Ag3LiCs2F6 (C2, No. 5)
functional: PBEsol
remark: doubtful
harmonic average of the effective mass of holes over crystal directions: 3.227 m_0

In3AlSbAs3 (Cm)
functional: PET-OMat-S (machine-learned potential)
enthalpy of formation: -0.23 eV per atom

Au2AgZn (P4/mmm), at 6 GPa
functional: vdW-DF2
remark: without LO-TO splitting
top zone-centre optical mode: 179 cm⁻¹

V2WTaS8 (Pmm2, No. 25), (010) biaxial strain, ε∥ = +2.4%, ε⊥ = 0
functional: LDA
net spin moment: 0.01 μ_B/atom

InBa3O4F (I4/mcm, No. 140)
functional: DD-r2SCANH
calculated minimum direct band gap: 6.033 eV

Zn2CdS2Se (I-4m2, No. 119)
functional: PBEsol+D3(BJ)
calculated energy band gap: 1.18 eV

CuAl5O8 (F-43m)
functional: PBEsol+D3(BJ)
enthalpy of formation: -2.80 eV per atom

In2SnSi3O11 (P1)
functional: DD-r2SCANH
calculated energy band gap: 5.77 eV